Calculated properties

Q: What does r2SCAN give for intermetallic Mn<sub>2</sub>FeNi<sub>3</sub> (Pmmm, No. 47) (-3% uniaxial strain along [100])?
A: The magnetic moment per atom is 1.84 μB per atom.